Calculated properties

Within transition-state theory on rev-vdW-DF2//r²SCAN+rVV10, the reaction O-H* + MoO2(acac)2 → O-MoO2(acac)* + Hacac (MoO2(acac)2 = bis(acetylacetonato)dioxomolybdenum) on a-TiO2 (4.1 OH/nm²) (1.46 nm² cell, gas at 10 Pa) (remark: this method missed its lab check on sticking probabilities; a lower path may exist; a lower, reacted state exists; one patch of a glass that a learned potential made; the saddle may be that of another motion; with estimated vibrations) is found to have a Arrhenius activation energy of the reaction from the adsorbed state (250 °C) of 0.82 eV, a log10 of the rate constant of the reaction from the adsorbed state in s⁻¹ (250 °C) of 5.1, a log10 of the reverse rate constant in s⁻¹ (250 °C) of 5.9 and a log10 of the reaction probability per collision (250 °C) of -1.9. Within RPBE + dilute-defect thermodynamics, Si on Ni's site in NiSi2 (space group Fm-3m) (remark: not checked against measurements; which defect holds an off-stoichiometry is unsure) is found to have an effective (Arrhenius) formation energy at 300 °C (stoichiometric crystal) of 0.92 eV, an effective (Arrhenius) formation energy at 300 °C (0.2 at.% excess Ni) of 1.86 eV and an effective (Arrhenius) formation energy at 300 °C (0.2 at.% excess Si) of -0.13 eV. The reaction RhCl2* + PMe3(g) → RhCl2(PMe3)* at the added Rh atom (originally bonded to 3 Rh) on Rh(111) with an adatom (1.55 nm² cell) was studied in rev-vdW-DF2//r²SCAN+rVV10 (remark: not checked against measurements; a state may be metastable; its electronic state is in doubt; r2SCAN+rVV10's magnetism here may be an artefact), where its reaction energy of the ligand's uptake equals -2.09 eV. Within r²SCAN-D4/SMD//B3LYP-D4, the aqueous cleavage of the Si-F bond of Si(OSiH3)(OH)2-F (a cluster model of fluorinated SiO2) by water (3 further explicit waters, in pure water, associative path) (remark: this method missed its lab check) is found to have a Gibbs energy of the reactant complex relative to the separated reactants (25 °C) of 3.1 kJ/mol, a Gibbs energy of the first transition state relative to the separated reactants (Si-O forms, 25 °C) of 34.1 kJ/mol, a Gibbs energy of the first intermediate relative to the separated reactants (adduct, 25 °C) of 24.9 kJ/mol, a Gibbs energy of the second transition state relative to the separated reactants (H transfer, 25 °C) of 36.0 kJ/mol, a Gibbs energy of the second intermediate relative to the separated reactants (adduct, 25 °C) of 35.2 kJ/mol and a Gibbs energy of the third transition state relative to the separated reactants (Si-F breaks, 25 °C) of 62.3 kJ/mol. the NiAl(110) slab with one Pd atom substituted at the Al site 2.1 Å below its Al/Ni-terminated surface was studied in RPBE on rescaled rev-vdW-DF2 geometries (remark: the same calculation in rev-vdW-DF2 missed its lab check on pure metals), where its substitution energy (Pd taken from solid Pd, Al returned to solid Al) equals 0.96 eV and its segregation energy (from the like site 4.2 Å deep, negative if this site is favored) equals 0.18 eV. SiI3CH3 adsorbed on Si-terminated C49-TiSi2(021) (axes a < c < b) was studied in optB88-vdW//rev-vdW-DF2 (remark: the same calculation in rev-vdW-DF2 missed its lab check on binding energies), where its harmonic free energy of adsorption at 10 Pa (200 °C) equals 0.68 eV, its harmonic free energy of adsorption at 10 Pa (300 °C) equals 0.95 eV and its harmonic free energy of adsorption at 10 Pa (400 °C) equals 1.21 eV. CH3C(CH)N* → CH3CN* + CH* on Ni(111) was studied in optB88-vdW//rev-vdW-DF2 (remark: the same calculation in rev-vdW-DF2 missed its lab check), where its activation barrier from the adsorbed reactant equals 0.93 eV. Within r²SCAN on r²SCAN+rVV10 geometries, a surface Ir atom (bonded to H and 9 Ir; level with the adsorbate-free surface's top heavy atom; one of 4 alike) beside reacted SiH3(NEt2) (split into C4H10NSi (on Ir) and 3 × H (on Ir)) on bare Ir(111) slab (coverage 0.98 per nm²) (remark: other products may be lower) is found to have a Bader charge of Ir (ground state) of -0.04 e and a Bader charge of Ir (with the core hole, counting its charge) of -0.19 e. the exchange reaction RuOF4(g) + BH3(g) → RuH(O)F3(g) + BH2F(g) was studied in PW6B95-D3(BJ) on a saddle from the learned potential OrbMol-v2 (remark: not checked against measurements; DFT didn't confirm this saddle), where its transition-state electronic energy relative to the separated reactants (singlet path) equals -23.8 kJ/mol. the dissociation of ReO3Br into ReO2Br and O in the gas phase was studied in r²SCAN-D4//ωB97X-D3(BJ) (remark: not checked against measurements), where its bond dissociation energy at 0 K equals 6.42 eV. The Sn(Si)–O(i) complex in alpha-quartz O2Si (charge +1, spin 1/2, about C1 symmetry, nucleus: O with 1 O at 1.32 Å and 1 Si at 1.74 Å, 1.32 Å from the atom with the most spin) was studied in DD-PBE0 on HSE06 geometries, where its isotropic ¹⁷O hyperfine coupling a equals -49.7 MHz, its axial ¹⁷O hyperfine coupling b (A∥ = a + 2b) equals -72.1 MHz, its quadrupole coupling eQVzz/h of ¹⁷O equals -13.7 MHz and its net spin on the atom (in its Voronoi cell) equals 0.381 electrons. CH3CHCH2* dissociation to CH3CCH2* + H* over ε-TaN(10-11) with N termination was studied in harmonic transition-state theory on rev-vdW-DF2 (remark: this method missed its lab check on barriers), where its log10 of the forward rate constant in s⁻¹ (200 °C) equals 5.7, its log10 of the forward rate constant in s⁻¹ (300 °C) equals 7.0, its log10 of the forward rate constant in s⁻¹ (400 °C) equals 8.0, its log10 of the backward rate constant in s⁻¹ (300 °C, per site at unit coverages) equals 1.2 and its log10 of the reaction probability per collision from the gas (300 °C) equals 0.0. an isolated system of one neutral silicon atom and one neutral titanium atom (lowest electronic state found, relative to the separate atoms) was studied in scalar-relativistic LDA (remark: not checked against measurements), where its interaction energy (0.45 Å apart) equals 915.8 eV, its interaction energy (0.5 Å apart) equals 679.1 eV, its interaction energy (0.6 Å apart) equals 403.4 eV, its interaction energy (0.7 Å apart) equals 260.0 eV, its interaction energy (0.8 Å apart) equals 172.3 eV and its interaction energy (0.9 Å apart) equals 109.0 eV. Randomly located silicon vacancy defects (V_Si) in Pt2Si (space group I4/mmm) (6.1 per 100 lattice sites, or 18% of the Si sites) was studied in DFT (PBEsol) (remark: even the perfect host changes shape in PBEsol, so it may not keep this structure), where its root-mean-square displacement of the atoms from their lattice sites equals 0.09 Å and its largest principal strain against the perfect crystal at equal volume (in any cell, uncertain by up to 2 points) equals 0.9 %. Within LAK, Mo on Si's site in a stack of amorphous SiO2 between Mo(110) electrodes with 1.8 more O per nm² (9.1 Å from the electrode's outer plane at interface 1, in the amorphous SiO2, at a site bonded to 4 O, 8.9×10¹³ per cm²) (remark: one site in one model; includes a wider rearrangement of the stack; not checked against measurements) is found to have a formation energy at the electrode's Fermi level (against bcc Mo and Si) of 4.59 eV. Within DD-r²SCAN, the H(i)–N(i) complex in monoclinic HfO2 (net spin 0 μB at charge 0 and 1 μB at charge -1) (remark: a lower electronic state was found; one charge is never the lowest (negative U); such values missed their lab check) is found to have a relaxation energy (charge 0, from the geometry of charge -1) of 3.03 eV, a Huang Rhys factor (charge 0, from the geometry of charge -1) of 52, an effective phonon energy (charge 0, along the 0/-1 configuration coordinate) of 57 meV and an effective phonon energy (charge -1, along the 0/-1 configuration coordinate) of 38 meV.